{"compound": "Ba2CdBi2", "space_group": "Cmc2_1", "system": "(100)-oriented surface, t_film = 7.5 Å", "method": "r2SCAN", "electron affinity χ [eV]": 3.14}
{"compound": "AgPb2ClBr4", "space_group": "C2/m", "system": "(100)-oriented surface, t_film = 11.9 Å", "method": "r2SCAN", "electron affinity χ [eV]": 4.25}
{"compound": "K4ThO4", "space_group": "C2/m", "system": "(010)-oriented surface, t_film = 3.7 Å", "method": "r²SCAN+D3(BJ)", "electron affinity χ [eV]": 1.03}
{"compound": "Sr2ZnSb2", "space_group": "Cmc2_1", "system": "(100)-oriented surface, t_film = 9.2 Å", "method": "LDA", "electron affinity χ [eV]": 3.33}
{"compound": "RhAsTe", "space_group": "P21/c", "system": "(010) surface, 12.3 Å film", "method": "v2-sregTM", "electron affinity χ [eV]": 4.79}
{"compound": "Cs3BAs2", "space_group": "C2/c", "system": "(110)-oriented surface, t_film = 13.5 Å", "method": "LDA", "electron affinity χ [eV]": 1.60}
{"compound": "Pb2SSe", "space_group": "P4/nmm", "system": "(110)-oriented surface, t_film = 12.3 Å", "method": "TASK", "electron affinity χ [eV]": 2.06}
{"compound": "Pb3SnS4", "space_group": "C2/m", "system": "(010) surface, 4.1 Å film", "method": "PBEsol", "electron affinity χ [eV]": 3.20}